First-principles data

Compound, Case, Functional, Remark, Result
gas-phase dissociative ionization e⁻ + SiH3Et → SiH2Et + H⁺ + 2 e⁻, -, r2SCAN-D4//ωB97X-D3(BJ), not checked against measurements, minimum energy thermochemically required for the reaction at 0 K 17.34 eV
P4mm BaTiO3(001) slab between two RuO2-terminated SrRuO3(001) electrodes held at the same potential, "13 cation planes thick, ending in BaO, cubic perovskite SrRuO3 strained to fit the film, abrupt single-domain model", r2SCAN+rVV10, not checked against measurements; sensitive to spin, out-of-plane internal field E_int in the film (positive if parallel to the polarization) -2.3 MV/cm